tetragonal AlAg5 [P4/mmm], neutral Ag_Al, 24-atom supercell, Ag-rich conditions by PET-OMat-S (machine-learned potential) => defect formation energy -0.1 eV
cubic CuCo4Nb [F-43m], neutral V_Cu, 24-atom simulation cell, with respect to the elemental phases by PBEsol => defect formation energy 2.1 eV
hexagonal ZnMg14Si [P-6m2], neutral V_Mg (next to 10 Mg, 1 Si and 1 Zn), 32-atom simulation cell, with respect to the elemental phases by vdW-DF2 (remark: doubtful: it includes the strain energy of another functional's geometry) => defect formation energy 0.4 eV
Na2IrF6 [P-31m], neutral F vacancy, 27-atom cell, from the pure elements by TM (remark: doubtful: it includes the strain energy of another functional's geometry) => defect formation energy 4.1 eV
LiYF4 [I41/a], neutral Li-on-Y antisite, 24-atom cell, from the pure elements by PBEsol (remark: doubtful: the cell, or its vacuum, may be too small for this result) => defect formation energy 12.9 eV
In4GaN5 [R3m], neutral N vacancy (site 3 of 5), 30-atom cell, from the pure elements by LDA (remark: doubtful: it includes the strain energy of another functional's geometry) => defect formation energy 1.9 eV
BiSbTe2Se, neutral Se_Te (site 1 of 4) in a sheet, 20-atom simulation cell, with respect to the elemental phases by LAK (remark: doubtful: it includes the strain energy of another functional's geometry) => defect formation energy -0.2 eV
tetragonal Pt2CaO4 [P42/mmc], neutral Pt_Ca, 28-atom simulation cell, with respect to the elemental phases by HSE06 (remark: doubtful: it includes the strain energy of another functional's geometry) => defect formation energy 6.4 eV